{"compound": "gaseous Co(NMe2)2⁺", "system": "quintet, cation of: bis(dimethylamido)cobalt", "method": "r2SCAN-D4//ωB97X-D3(BJ)", "remark": "the triplet is spin-contaminated, so the true gap may differ much; a ground state's spin is unsure", "ΔE_elec(triplet − quintet) [eV]": 0.10}
{"compound": "shorted parallel-plate capacitor made of (0001)-oriented WZ AlN and (111)-oriented, nitrogen-terminated VN electrodes", "system": "8 cation planes thick, rock-salt VN strained to fit the film, abrupt single-domain model, at the interface that the polarization points toward", "method": "r2SCAN+rVV10", "remark": "not checked against measurements; the electrode is strained by up to 5.6%; an electrode reconstructed", "surface density of contacts between the film's Al and the electrode's N [per nm²]": 12.0, "shortest distance from a film aluminum atom to an electrode nitrogen atom [Å]": 1.90, "mean interfacial bond length between film Al and electrode N [Å]": 1.98, "surface density of contacts between the film's Al and the electrode's V [per nm²]": 10.3, "shortest distance from a film aluminum atom to an electrode vanadium atom [Å]": 2.92, "mean interfacial bond length between film Al and electrode V [Å]": 3.06}
{"compound": "gas-phase dissociative electron attachment e⁻ + SiF3(OPh) → SiF3⁻ + OPh", "method": "PBE0-D3(BJ)//ωB97X-D3(BJ)", "remark": "not checked against measurements", "reaction threshold energy from thermochemistry at 0 K [eV]": 2.04}
{"compound": "Sn(OH)3–OIn(OH)2(H2O) in an aqueous environment", "system": "starting species, no attack yet on the dash-marked bond", "method": "B3LYP-D4/C-PCM", "Sn–O(leaving group) distance [Å]": 1.942}
{"compound": "CHCHCHC adsorbed on CsCl-type RuSi(110) with Ru/Si termination", "method": "RPBE//rev-vdW-DF2", "remark": "the same calculation in rev-vdW-DF2 missed its lab check", "formation energy with CH4(g) and H2(g) as reference states [eV]": 6.62}
{"compound": "interstitial H at the Σ7 (321)[-111] symmetric tilt grain boundary in CsCl-type NiAl", "system": "3.26 solute atoms per nm²", "method": "LAK + Landauer transport", "remark": "the same calculation in r2SCAN missed its lab check on pure metals' clean boundaries; may not be converged", "solute-induced increase in specific grain boundary resistance [fΩ m²]": -0.141, "Sharvin-corrected specific resistance [fΩ m²]": 0.650, "mean electron reflectivity [%]": 40.4, "Landauer conductance per unit area [×10¹⁵ S/m²]": 0.6220}
{"compound": "TiN", "space_group": "Fm-3m, cubic", "system": "tensile axis ∥ [211], all other σij = 0", "method": "r²SCAN", "energy relative to the unstrained structure at 1% tensile strain [meV atom⁻¹]": 1.5, "energy relative to the unstrained structure at 2.5% tensile strain [meV atom⁻¹]": 8.7, "energy relative to the unstrained structure at 5% tensile strain [meV atom⁻¹]": 32.8, "energy relative to the unstrained structure at 7.5% tensile strain [meV atom⁻¹]": 69.9, "energy relative to the unstrained structure at 10% tensile strain [meV atom⁻¹]": 117.1, "energy relative to the unstrained structure at 12.5% tensile strain [meV atom⁻¹]": 171.2}
{"compound": "clean W(110)", "system": "reaction [Cl]* + Hf(NMe2)4 → NMe2* + [Cl]Hf(NMe2)3 (Hf(NMe2)4 = tetrakis(dimethylamido)hafnium) at a full inhibitor layer of chlorotrimethylsilane (bound by SiMe3Cl → SiC3H9* + Cl*; 2.0 per nm²), surface cell area 1.48 nm², p = 10 Pa", "method": "transition-state theory on r2SCAN+rVV10", "remark": "not checked against measurements; from a constrained structure, not a true saddle; with estimated vibrations", "common logarithm of the net per-site reaction rate in s⁻¹ at 150 °C, competition from other reactions ignored": -10.1, "common logarithm of the net per-site reaction rate in s⁻¹ at 250 °C, competition from other reactions ignored": -9.4, "common logarithm of the net per-site reaction rate in s⁻¹ at 350 °C, competition from other reactions ignored": -9.0}